An ordered monolayer of the thiol C12H10S (R-SH → RS* + H*, R = biphenyl-4-yl, H* on a surface anion) on bare anatase TiO2(101) (3.45 molecules per nm², 2 per cell) was studied in rev-vdW-DF2 (remark: not checked against measurements; protons moved, so the layer isn't quite the equation's product), where its monolayer formation energy per molecule from the uncoated substrate and the vapor (negative values favorable) equals -1.27 eV and its area-normalised energy of reaction between the uncoated substrate and the vapour (negative when exothermic) equals -4.4 eV/nm².

Within rev-vdW-DF2, an ordered monolayer of the sulfonic acid C4H10O3S (R-SO3H → RSO3* + ½ H2, R = butyl) on bare W(110) (4.04 molecules per nm², 2 per cell) (remark: not checked against measurements) is found to have a monolayer formation energy per molecule from the uncoated substrate and the vapor (negative values favorable) of -2.70 eV, an area-normalised energy of reaction between the uncoated substrate and the vapour (negative when exothermic) of -10.9 eV/nm² and a work function of the unfunctionalized surface of 5.07 eV.

Within rev-vdW-DF2, an ordered monolayer of the amine C10H6F17N (R-NH2 → RNH2*, R = 1H,1H,2H,2H-perfluorodecyl) on bare (0001) surface of α-Al2O3 (molecular coverage 2.04 nm⁻², 2 per periodic cell) (remark: not checked against measurements) is found to have a monolayer formation energy per molecule from the uncoated substrate and the vapor (negative values favorable) of -2.58 eV and an area-normalised energy of reaction between the uncoated substrate and the vapour (negative when exothermic) of -5.3 eV/nm².

An ordered monolayer of the carboxylic acid C13H10O2 (R-COOH → RCOO* + ½ H2, R = biphenyl-4-yl) on adsorbate-free TiN(100) (molecular coverage 3.2 nm⁻², 2 per periodic cell) was studied in optB88-vdW on rev-vdW-DF2 geometries (remark: not checked against measurements), where its monolayer formation energy per molecule from the uncoated substrate and the vapor (negative values favorable) equals -3.21 eV.

Within rev-vdW-DF2, an ordered monolayer of the phosphonic acid C12H27O3P (R-PO(OH)2 → RPO3* + H2, R = dodecyl) on bare (0001)-oriented ruthenium surface (molecular coverage 3.97 nm⁻², 1 per periodic cell) (remark: not checked against measurements) is found to have a monolayer formation energy per molecule from the uncoated substrate and the vapor (negative values favorable) of -2.87 eV, an area-normalised energy of reaction between the uncoated substrate and the vapour (negative when exothermic) of -11.4 eV/nm² and a work function of the unfunctionalized surface of 5.34 eV.

Within BEEF-vdW on rev-vdW-DF2 geometries, an ordered monolayer of the phosphonic acid C6H7O3P (R-PO(OH)2 → RPO3H* + ½ H2, R = phenyl) on bare (111)-oriented gold surface (molecular coverage 3.43 nm⁻², 1 per periodic cell) (remark: not checked against measurements; without the herringbone reconstruction) is found to have a monolayer formation energy per molecule from the uncoated substrate and the vapor (negative values favorable) of -0.26 eV and a work function of the unfunctionalized surface of 5.35 eV.

An ordered monolayer of the carboxylic acid C5H10O2 (R-COOH → RCOO* + H*, R = butyl, H* on a surface anion) on clean (001) surface of monoclinic WO3 (molecular coverage 3.69 nm⁻², 2 per periodic cell) was studied in optB88-vdW on rev-vdW-DF2 geometries (remark: not checked against measurements; protons moved, so the layer isn't quite the equation's product), where its monolayer formation energy per molecule from the uncoated substrate and the vapor (negative values favorable) equals -1.75 eV.

An ordered monolayer of the silanetriol C6H8O3Si (O-H* + R-Si(OH)3 → O-Si(OH)2R* + H2O, R = phenyl) on (0001) face of beta-Si3N4 covered with 6.0 OH and 6.0 NH per nm² (molecular coverage 2 nm⁻², 1 per periodic cell) was studied in optB88-vdW on rev-vdW-DF2 geometries (remark: not checked against measurements; the silanes aren't cross-linked), where its monolayer formation energy per molecule from the uncoated substrate and the vapor (negative values favorable) equals -1.22 eV.

Within BEEF-vdW on rev-vdW-DF2 geometries, an ordered monolayer of the alkyne C8H6 (R-C≡CH → RCC* + ½ H2, R = phenyl) on bare Mo(110) (3.58 molecules per nm², 1 per cell) (remark: not checked against measurements) is found to have a monolayer formation energy per molecule from the uncoated substrate and the vapor (negative values favorable) of -3.19 eV and a work function of the unfunctionalized surface of 4.79 eV.

Within rev-vdW-DF2, an ordered monolayer of the thiol C6H6S (R-SH → RS* + H*, R = phenyl, H* on a surface anion) on bare Cu2O(111) (3.23 molecules per nm², 1 per cell) (remark: not checked against measurements; a non-stoichiometric surface may be more stable; includes a rearrangement of the surface) is found to have a monolayer formation energy per molecule from the uncoated substrate and the vapor (negative values favorable) of -2.11 eV and an area-normalised energy of reaction between the uncoated substrate and the vapour (negative when exothermic) of -6.8 eV/nm².

Within BEEF-vdW on rev-vdW-DF2 geometries, an ordered monolayer of the phosphonic acid C8H19O3P (R-PO(OH)2 → RPO3H* + H*, R = octyl, H* on a surface anion) on clean (001) surface of monoclinic HfO2 (molecular coverage 3.79 nm⁻², 1 per periodic cell) (remark: not checked against measurements) is found to have a monolayer formation energy per molecule from the uncoated substrate and the vapor (negative values favorable) of -3.02 eV.

Within r2SCAN+rVV10 on rev-vdW-DF2 geometries, an ordered monolayer of the alkene C20H40 (Si-H* + R-CH=CH2 → Si-CH2CH2R*, R = octadecyl) on H-terminated Si(111) (one H per surface Si atom) (molecular coverage 3.13 nm⁻², 2 per periodic cell) (remark: not checked against measurements) is found to have a monolayer formation energy per molecule from the uncoated substrate and the vapor (negative values favorable) of -2.87 eV.